First-principles data

Task: estimate the DFT-HSE06 result for the Cl dopant at the O site of amorphous Ga-Zn-O with cation ratio Ga:Zn = 5:1 (remark: a learned potential made the glass; not checked against measurements).
Answer: standard deviation over sites of the Fermi level, counted upwards from the conduction band minimum, at which the ion takes two electrons and parts into a neutral O vacancy and a distant ion (charge +1) 0.34 eV

Q: What does DFT-r2SCAN give for the F dopant at the O site of amorphous In-Ga-O with cation ratio In:Ga = 1:1 (remark: a learned potential made the glass; not checked against measurements; the sites that gave a value needn't be typical)?
A: The standard deviation over sites of the Fermi level, counted upwards from the conduction band minimum, at which the ion takes two electrons and parts into a neutral O vacancy and a distant ion (charge +1) is 0.21 eV.